DFT results

Task: estimate the GGA-PBEsol result for InScN2 [P3m1, no. 156] (-1% uniaxial strain along [1-100]).
Answer: lowest ω_opt(Γ) (< 0 if imaginary) 119.1 1/cm and ⟨ε_∞⟩ 6.921

Task: estimate the PET-OMat-S (machine-learned potential) result for Si3NbC4 [Cmmm, no. 65].
Answer: lowest ω_opt(Γ) (< 0 if imaginary) -104.8 1/cm

Task: estimate the PET-OMAD-S (machine-learned potential) result for LuLa4Sc3Si4 [C2/m, no. 12].
Answer: lowest ω_opt(Γ) (< 0 if imaginary) -48.86 1/cm

Task: estimate the DFT-LDA result for MgSnCSe [R3m].
Answer: lowest ω_opt(Γ) (< 0 if imaginary) 98.48 1/cm

Task: estimate the PET-OMat-S (machine-learned potential) result for MnAs2O6 [P-31m, no. 162].
Answer: lowest ω_opt(Γ) (< 0 if imaginary) 158.0 1/cm

Q: What does PET-OMAD-S (machine-learned potential) give for a sheet of ZrS2?
A: The lowest ω_opt(Γ) (< 0 if imaginary) is 149.2 1/cm.

Task: estimate the MACE-MPA-0 (machine-learned potential) result for Co3Ni2Si10 [Immm, no. 71].
Answer: lowest ω_opt(Γ) (< 0 if imaginary) 85.92 1/cm

Task: estimate the GGA-PBEsol result for In4PAsSb2 [P3m1, no. 156].
Answer: lowest ω_opt(Γ) (< 0 if imaginary) 27.56 1/cm

Task: estimate the MACE-MPA-0+D3(BJ) (machine-learned potential) result for Mg4GeSnO8 [P2/m, no. 10].
Answer: lowest ω_opt(Γ) (< 0 if imaginary) 121.7 1/cm

Task: estimate the GGA-PBEsol result for TaHf2NbSi4 [Pmmm, no. 47].
Answer: lowest ω_opt(Γ) (< 0 if imaginary) 42.92 1/cm

Q: What does PET-OMat-S (machine-learned potential) give for Cr2GaAs [P21]?
A: The lowest ω_opt(Γ) (< 0 if imaginary) is 104.0 1/cm.

Q: What does PET-OMat-S (machine-learned potential) give for full-Heusler MnNi2Ge?
A: The lowest ω_opt(Γ) (< 0 if imaginary) is 138.2 1/cm.

Task: estimate the GGA-PBEsol result for AlGaPAs [Pmc21, no. 26] (at 1 GPa).
Answer: lowest ω_opt(Γ) (< 0 if imaginary) 66.81 1/cm

Task: estimate the GGA-PBE result for Al4P2AsSb [P-42m, no. 111] (-2.4% uniaxial strain along [110]).
Answer: lowest ω_opt(Γ) (< 0 if imaginary) 85.44 1/cm

Q: What does PBEsol+D3 give for 2H-SnS2 (+2% uniaxial strain along [1-100], other dimensions held)?
A: The lowest ω_opt(Γ) (< 0 if imaginary) is 201.0 1/cm.

Q: What does DFT-LDA give for a free-standing 2D crystal of MoS2 (on the lattice of MoSe2)?
A: The lowest ω_opt(Γ) (< 0 if imaginary) is 276.5 1/cm.